Mg₂Pt₉Ir (P4/mmm) / TM (remark: doubtful) / net magnetic moment μ: 0.00 Bohr magnetons per atom
Ir₃WO₈ (Immm) / LDA / net magnetic moment μ: 0.01 Bohr magnetons per atom